DFT results

Al3CuNi4(110) surface (P4/mmm), 6.1-Å-thick slab by HSE06 → work function 4.8 eV
RuY3Ba(10-10) surface (P63/mmc), 6.7-Å-thick slab by PBEsol → work function 2.7 eV